First-principles data

| formula | system | method | remark | A_iso(¹⁷⁷Hf) [MHz] | ¹⁷⁷Hf anisotropic hyperfine parameter b (A∥ = a + 2b) [MHz] |
|---|---|---|---|---|---|
| m-HfO2 | nearest-neighbor Nb_Hf–Zr_Hf pair, charge -1, spin 1, about C1 symmetry, nucleus: Hf with 7 O at 2.04 to 2.26 Å, 3.41 Å from the atom with the most spin | DD-PBE0 on HSE06 geometries | hardly checked against measurements for such a metal; the isotropic part lacks core polarization | 5.78 | -0.13 |